1. VPd<sub>7</sub> (#139): TASK theoretical band gap 0.00 eV
2. SrMnRhP<sub>2</sub> (#119): HSE06 hybrid DFT theoretical band gap 0.00 eV